Simulation summary

## dissociative electron capture by gaseous InHI to give InH + I⁻
r2SCAN-D4//ωB97X-D3(BJ) results
remark: not checked against measurements
thermodynamic threshold energy at 0 K: -1.16 eV

## amorphous Ga-Zn mixed oxide with a molar Ga-to-Zn ratio of 1:5, O atom (bonded to 4 Zn at 1.93 to 2.02 Å) (the higher in coupling of 2 such), pristine structure from quench run 2
LAK on r2SCAN geometries results
remark: such values missed their lab check; a learned potential made the glass
oxygen-17 quadrupolar coupling C_Q: 1.68 MHz

## HCO* dissociation to CH* + O* at the (0001) surface of cobalt
harmonic transition-state theory on RPBE//rev-vdW-DF2 results
log10(kf/s⁻¹) at 200 °C: 4.8
log10(kf/s⁻¹) at 300 °C: 6.2
log10(kf/s⁻¹) at 400 °C: 7.2
lg(k_rev/s⁻¹) at 300 °C, site-normalised, unit coverages: 0.5

## chlorinated monoclinic HfO2(-111), with 9.2 Cl per nm², reaction Hf(TMEDA)* + 4 Cl* → Hf vacancy + HfCl4(TMEDA)(g) (TMEDA = tetramethylethylenediamine) at a top Hf atom (originally bonded to 4 O and 3 Cl), 1.31 nm² cell
rev-vdW-DF2//r2SCAN+rVV10 results
remark: not checked against measurements; includes the strain of a crowded layer; may include a rearrangement of the surface
energy cost of releasing the etch product from the surface into the gas phase: 1.30 eV